Crystal; Space group; System; Functional; Remark; Result; lab value
sphalerite ZnSe; -; uniaxial ε_[110] = +2.4%, ε_⊥ = 0; HSE06@PBE; -; calculated minimum vertical band gap 2.191 eV; unstrained ZnSe (F-43m): band gap 2.58 eV (298 K, direct)
SrMg2CO; P3m1, #156; -; PBE+D3; -; lowest zone-centre optic mode frequency (negative when imaginary) 132.6 cm-1; -
W3CrO12; Pmmm, #47; -; MACE-MPA-0 (machine-learned potential); without LO-TO splitting; highest-frequency Γ mode without LO–TO splitting 995 cm-1; -
In3P2As; P3m1, #156; -; DFT (PBEsol); -; "ρ 5.065 g/cc; ⟨d_NN⟩ 2.559 angstrom; length of lattice vector a 4.205 angstrom; cell length c 10.30 angstrom; mean distance d_avg of the 4 nearest atoms from the In site 2.576 angstrom"; -
Ni3B; R-3c, #167; -; PW91; -; lowest zone-centre optic mode frequency (negative when imaginary) 81.76 cm-1; -
zinc-blende AlN; -; (001)-plane biaxial strain: +1.6%, cell clamped out of plane; DFT (PBEsol); -; "⟨d_NN⟩ 1.916 angstrom; smallest first-neighbour distance of nitrogen 1.916 angstrom; maximum first-shell N–neighbour separation r_max 1.916 angstrom"; -
Mn; Im-3m; -; DFT (PBEsol); doubtful; ΔE (vs. P4132 phase) 113.5 meV per atom; -
ScPb2NbO6; Amm2, #38; -; DFT (PBEsol); -; static relative permittivity 48.3; -
LaLuO3; P3m1; -1% uniaxial strain along [0001]; DFT (PBEsol); without LO-TO splitting; highest-frequency Γ mode without LO–TO splitting 520 cm-1; -
MoN; P63/mmc, #194; (0001)-plane biaxial strain: +2%, cell clamped out of plane; DFT (PBEsol); -; "DOS(E_F) 0.407 states/eV per atom; strain energy 19.55 meV per atom; mean in-plane stress (negative in compression) 15.75 GPa"; -
Mg2Zn5O7; R3m, #160; +1% (10-10) biaxial strain; MACE-MPA-0+D3(BJ) (machine-learned potential); -; volume per atom 12.2 A^3/atom; -
γ-Zn3P2O8; -; -; DFT (PBEsol); -; orientationally averaged effective hole mass (harmonic average) 2.041 m_0; -
Bi2O2Se; I4/mmm; -; DFT (PBE); -; calculated bandgap energy 0.53 eV; -
HfMoS4; Pm, #6; -; PBE+D3(BJ); -; formation energy from the elements -1.14 eV per atom; -
H2PbRu2As2O10; C2/m; -; DFT (r2SCAN); not the ground state; largest single-site spin moment (m_max) 0.824 μB; -
LuLaIr6B4; P6/mmm; +1.5% uniaxial strain along [0001]; DFT (PBE); -; "electronic DOS in a window of about ±0.4 eV centered on the Fermi energy 0.357 states/eV per atom; tension-positive uniaxial stress 4.013 GPa"; -